1. NH2- and NH-containing a-Si3N4 in a rearranged atomic configuration, one impact of a neutral 25 eV Ne atom, incident along the normal, aimed at a point 0.1 Å from the highest Si atom, on a line that passes 0.60 Å from H 0.7 Å above the top and 0.66 Å from N at the top, slab at 0 K: RPBE molecular dynamics (remark: not checked against measurements; one trajectory, not a mean; a learned potential made the glass) max. Ne depth relative to the highest host atom (positive below, negative above) -0.01 angstrom, peak recoil energy among slab atoms 10.29 eV